Calculated properties

- V6RhPt (space group Pm-3, no. 200), Fe on the Rh site (Fe_Rh), sublattice concentration 1/4: vdW-DF-cx (remark: doubtful: it includes the strain energy of another functional's geometry) ΔE_sub 0.38 eV
- ZrTa4 (space group I4/m, no. 87), Sc on the Ta site (Sc_Ta), sublattice concentration 1/20: HSE06 hybrid DFT ΔE_sub 0.53 eV
- 6R-TaS2, N on the S site (N_S) (site 1 of 4), sublattice concentration 1/16: PET-OMat-S (machine-learned potential) (remark: doubtful: it includes the strain energy of another functional's geometry) ΔE_sub 0.24 eV
- TiMoGe4 (space group C2/m), Sc substituting for Ti, 1 in 6: HSE06 hybrid DFT ΔE_sub 0.30 eV
- rhombohedral Al4C3, S on the C site (S_C) (6-fold site), sublattice concentration 1/21: r²SCAN+D3(BJ)-ATM ΔE_sub 1.49 eV
- ScHf2B6 (space group P-31m, no. 162), W on the Hf site (W_Hf), sublattice concentration 1/12: r2SCAN meta-GGA ΔE_sub 1.65 eV
- In4Al3As2Sb5 (space group Cm, no. 8), Pb on the In site (Pb_In) (site 3 of 4), sublattice concentration 1/12: AM05 (remark: doubtful: it includes the strain energy of another functional's geometry) ΔE_sub 0.96 eV
- Li2UN2 (space group P-3m1, no. 164), C on the N site (C_N), sublattice concentration 1/18: HSE06 hybrid DFT (remark: doubtful: it includes the strain energy of another functional's geometry) ΔE_sub 2.37 eV